Calculated properties

- Zr3Co2Ru in P4/mmm: r²SCAN imaginary part of the interband dielectric function at 3 eV 20, imaginary part of the interband dielectric function at 5 eV 13